Simulation summary

ωB97M-V/SMD//B3LYP-D4 with no outer waters run on the aqueous equilibrium [VF(H2O)5]²⁺ + F⁻ ⇌ [VF2(H2O)4]⁺ + H2O (remark: this method missed its lab check; the method's mean absolute error on like measurements is 8.1 log units) finished: binding constant expressed as log10 K at 25 °C = 21.8, standard Gibbs free energy of reaction at 25 °C = -124.6 kJ mol⁻¹